Simulation summary

At the hybrid DFT (HSE06) level, a Gd-on-In substitution ($\mathrm{Gd_{In}}$) in delafossite CuInO$_2$ (sublattice concentration 1/7) (remark: doubtful: it includes the strain energy of another functional's geometry) shows a substitutional energy of -4.4 eV. At the HLE16 level, the (100) surface of stannite CuZn$_2$InS$_4$ in I-42m (film 13.6 angstroms in thickness) shows an E$_{vac}$ − E$_{CBM}$ of 4.3 eV. According to DFT (r2SCAN), the (110) surface of YSc$_2$Cu in Cmcm (film 4.2 angstroms in thickness) has a surface energy of 1.3 J/m2. According to hybrid DFT (HSE06), a neutral missing Pt atom ($\mathrm{V_{Pt}}$) (next to 2 Cu and 10 Pt) in Pt$_8$Cu in I4/mmm (calculated in a cell of 27 atoms) has a density of states within about 0.4 eV of the Fermi energy of 0.766 states/eV per atom. According to WC, a Se-on-Br substitution ($\mathrm{Se_{Br}}$) in Cs$_2$SnBr$_2$Cl$_4$ in I4/mmm (sublattice concentration 1/8) has a cell spin magnetic moment of 1 μB and a highest spin moment of any atom of 0.817 μB. At the MEAM (force field) level, the (101) surface of Pt$_2$Ni$_3$ in I4/mmm (film 5.3 angstroms in thickness) shows a surface energy of 1.6 J/m2. At the optPBE-vdW level, the (110) surface of VMnCoSi in F-43m (film 5.9 angstroms in thickness) shows a work function of 4.8 eV. According to mBEEF, YNiIn$_2$ in Cmcm (remark: doubtful: it includes the strain energy of another functional's geometry) has a ΔE$_f$ of -0.6 eV atom⁻¹. According to hybrid DFT (HSE06), a Hf-on-In substitution ($\mathrm{Hf_{In}}$) (site 1 of 2) in In$_2$GaAl$_3$P$_6$ in P3m1 (sublattice concentration 1/6) (remark: doubtful: the moment doesn't fit the electron count, so bands are partly filled on this k-mesh) has a computed max. energy gap near E$_F$ of 1.467 eV, a computed gap between the highest occupied and lowest unoccupied levels of 0.000 eV, a cell spin magnetic moment of 0.500 μB and a highest spin moment of any atom of 0.216 μB. At the hybrid DFT (HSE06) level, the (101) surface of Mg$_4$Sc$_5$Rh in P4/mmm (film 9.6 angstroms in thickness) shows a work function of 3.4 eV. According to DFT (r2SCAN), the (110) surface of Ta$_3$W$_4$Mo in P4/mmm (film 6.8 angstroms in thickness) has a computed band gap of 0.0 eV. According to N12-SX, PoGa$_2$Se$_4$ in I4/m has a computed band gap of 2.2 eV. At the SCAN+rVV10 level, a neutral H interstitial ($\mathrm{H_{i}}$) in CuPbAsS$_3$ in Pmn2$_1$ (calculated in a cell of 24 atoms) shows a cell spin magnetic moment of 1 μB and a highest spin moment of any atom of 0.313 μB. At the HISS level, a sheet of Ta2WMoO11 in R3m (2 layers) (remark: doubtful) shows a hole effective mass (harmonic mean over directions) of 1.383 m_0. At the WC level, a (0001)-oriented film of MoRu$_2$ (t ≈ 13 Å, outermost Ru atoms replaced with Fe) shows a work function of 4.2 eV. According to rev-vdW-DF2, the (010) surface of Ca$_2$In in Pnma (film 5.3 angstroms in thickness) has a computed band gap of 0.0 eV. According to CAM-B3LYP, Cl substituting for Br (site 2 of 2) in Cs2TaSBr5 in I4mm (1 in 20) has a computed max. energy gap near E$_F$ of 5.828 eV and a computed gap between the highest occupied and lowest unoccupied levels of 5.828 eV. At the DFT-PBEsol level, MgCdHgTe$_3$ in P-4m2 shows a computed max. energy gap near E$_F$ of 0.568 eV and a computed gap between the highest occupied and lowest unoccupied levels of 0.568 eV. According to r²SCAN+D3(BJ), Na substituting for Mg (site 1 of 3) in Mg3ZnO4 in Cm (1 in 12) (remark: doubtful: it includes the strain energy of another functional's geometry) has a substitutional energy of 4.9 eV. According to r²SCAN+D3(BJ)+SOC, the (010) surface of MgZnSe2 in Pmc21 (21.3 Å film) has an E$_{vac}$ − E$_{CBM}$ of 3.6 eV. According to DFT (r2SCAN), NbVO4 in Cmcm (remark: doubtful: two programs disagree under PBEsol) has an energy of mixing ΔE$_{mix}$ (reference states: VO$_2$ and NbO$_2$, both in space group Cmcm) of -95.84 meV/atom. According to PBEsol+SOC, GdCu$_2$ in Fd-3m has a net magnetization of 2.4 Bohr magnetons per atom. At the DFT-PBEsol level, In2Bi3Sb in P-6m2 shows a density of states within about 0.4 eV of the Fermi energy of 0.539 states/eV per atom. At the optB86b-vdW level, VCr2AlB4 in Pmmm shows a density of states within about 0.4 eV of the Fermi energy of 0.397 states/eV per atom. According to mTASK, CsClF$_6$ in R-3 has a computed max. energy gap near E$_F$ of 4.287 eV and a computed gap between the highest occupied and lowest unoccupied levels of 4.287 eV. At the DFT-PBEsol level, Ta$_5$Nb$_3$ in P4/mmm shows a ΔE$_f$ of 0.0 eV atom⁻¹. At the r²SCAN+rVV10 level, a neutral missing Te atom ($\mathrm{V_{Te}}$) (next to 6 Bi) in Ge$_2$Bi$_2$S$_2$Te$_3$ in R3m (calculated in a cell of 36 atoms) shows an average displacement of first-nearest-neighbor atoms away from the defect site of -0.153 Å and a largest displacement of a host atom of 0.265 Å. At the DFT (r2SCAN) level, W substituting for Lu in zircon-type LuVO4 in I41/amd (25% W) shows a computed max. energy gap near E$_F$ of 2.130 eV and a computed gap between the highest occupied and lowest unoccupied levels of 0.169 eV. Measurements on undoped LuVO4 (I41/amd) find a band gap of 3.8 eV (single crystal). According to hybrid DFT (HSE06), Ba$_4$SbAs$_3$ in P1 has a computed band gap of 0.4 eV. At the DFT (r2SCAN) level, the (11-20) surface of Pb$_2$CGe in R3m (film 4.0 angstroms in thickness) (remark: doubtful: the cells may differ in a second way, such as a distortion that only some of them made, so their differences needn't come from the stated change) shows an ionization energy of 4.6 eV. According to DFT-PBEsol, a S-on-O substitution ($\mathrm{S_{O}}$) (site 1 of 3) in YIrO$_5$ in C2/c (sublattice concentration 1/20) has a substitutional energy of 2.1 eV. According to r²SCAN+D3(BJ), a two-dimensional crystal of InSbSe in Pm (2-layer) has a cleavage energy E$_{cl}$ of 0.3 J/m2.